the third transition state in the aqueous cleavage of the Hf-N bond of Hf(NH2)3-NHHf(NH2)3 (a cluster model of a nitrogen-rich nitride of Hf) by HF2⁻ (3 further explicit waters, etchant at 1 mol/L, a path on which the metal first binds the new group; at this point: H transfer) was studied in ωB97M-V/SMD//B3LYP-D4, where its Hf-N Wiberg bond order (bond to the leaving group) equals 0.30, its intrinsic atomic orbital charge on the central Hf equals 1.56 e and its intrinsic atomic orbital charge on the leaving N equals -0.98 e.
Within DFT-HSE06, tetragonal (P42/nmc) HfO2 with Fe on 12.5% of the cation sites and compensating vacancies on 3.12% of the O sites (stress-free, one quasi-random Hf28Fe4O62 cell) (remark: not checked against measurements; the tetragonal cell is distorted, and is tetragonal only on average) is found to have a computed band gap (counting any defect levels) of 3.6 eV.
Within DFT-r2SCAN, the polar Pca2₁ phase of ZrO2 with 3.12 cat.% Ca and 3.12 cat.% Mo (zero stress, single Zr30CaMoO64 SQS, single domain, axis 1 ∥ long axis, axis 3 ∥ P (fluorite reference)) (remark: not checked against measurements) is found to have a piezoelectric constant e33 of -1.98 C/m², a piezoelectric constant e31 of -3.17 C/m², a piezoelectric constant e32 of -2.43 C/m², a piezoelectric constant e15 of -0.44 C/m² and a piezoelectric constant e24 of 0.74 C/m².
Within rev-vdW-DF2, the band of the bend of SiH bonded to four Si (2 modes per cell) at the reacting site after the step SnH4(g) → SnH3* + H* (at an adatom and the nearest rest atom (bare Si and bare Si)) on clean Si(111)-2×2 with adatoms (simulation cell of 1.5 nm²) (remark: the product may have lower forms) is found to have a harmonic wavenumber (intensity-weighted mean) of 542 cm-1.